Calculated properties

At the r2SCAN+rVV10 level, a Ge dangling bond bonded to two Si atoms and one Ge atom near the interface between SiO₂ and fully relaxed Si₀.₅Ge₀.₅(001) (0.5 Å into the Si0.5Ge0.5 from interface 2, total charge 0, reaction: Ge-H + NH3 → Ge-NH2 + H2) (remark: one path at one site in one model; an end point may not be fully relaxed; the path dips below its start; not checked against measurements) shows an initial-state energy E_IS referenced to the isolated neutral passivated dangling bond and NH₃(g) of -0.26 eV.
At the RPBE level, a Si-centred dangling bond with C₃ back-bonds near the nitrogen-incorporated SiO₂/4H-SiC polar-face interfaces (0.7 Å into the 4H-SiC from interface 1, the Si face, (0001), of 4H-SiC against nitrided SiO2, total charge 0, reaction: Si-H + NH3 → Si-NH2 + H2) (remark: one path at one site in one model; an end point may not be fully relaxed; not checked against measurements) shows an initial-state energy E_IS referenced to the isolated neutral passivated dangling bond and NH₃(g) of 1.76 eV, an energy of the transition state with respect to a lone neutral passivated site and a free NH₃ molecule of 2.27 eV and an E_FS relative to isolated neutral passivated site + NH₃(g) of 2.10 eV.